1. NbAs (I41md), free-standing 0.69 nm thick (100) film, 4 atomic layers, with 2.4 H atoms/nm² adsorbed in an ordered layer on the top face, 300 K, current along [010]: DFT-r2SCAN (remark: not checked against measurements; a slightly lower magnetic state may exist) conductance per unit width in the ballistic limit 3.25 G₀/nm, ballistic conductance per unit cross-sectional area 0.363 ×10¹⁵ S/m², area-normalized ballistic conductance relative to bulk 7.20, σ/σ_bulk in the constant relaxation time approximation with τ = τ_bulk 3.28